Calculated properties

Crystal; System; Functional; Remark; Result
clean (-111)-oriented monoclinic HfO2 surface; "Cl atom (in Cl3Ge; bonded to Ge, and to Hf of the surface; one of 2 alike) of reacted GeCl4 (split into Cl3Ge (on Hf and O) and Cl (on Hf)), adsorbate coverage of 0.76 per nm²"; r²SCAN ΔSCF on r²SCAN+rVV10 geometries; "its lab check passed, but had no case like this; other products may be lower"; Cl 2p3/2 BE (vs. E_vac of the adsorbate-free surface, one-point calibration to experiment) 205.56 eV
N on Si's site near the interface of pseudomorphic Si0.75Ge0.25 on Si(001); 3.7 Å into the Si from interface 1, at a site bonded to 4 Si, Fermi level at the VBM of Si0.75Ge0.25, against N2 molecules and Si; HISS; "one site in one model; not checked against measurements"; "defect formation energy in charge state +1 1.66 eV; defect formation energy in charge state 0 1.85 eV; defect formation energy in charge state -1 2.76 eV"